[optB86b-vdW] cubic WOs₂Al (Fm3̄m, #225), Si replacing Al, 1 in 8 (remark: doubtful: it includes the strain energy of another functional's geometry): substitution energy = 0.9 eV
[PBEsol] monoclinic ZrAl₃ (C2/m, #12), Ta replacing Zr, 1 in 8: substitution energy = 1.1 eV
[PET-OMat-S (machine-learned potential)] trigonal MgGeN₂ (P3m1, #156), In replacing Ge, 1 in 9: substitution energy = 1.2 eV
[PBE] pyrochlore La₂Ti₂O₇, Ce replacing La, 1 in 8: substitution energy = 0.3 eV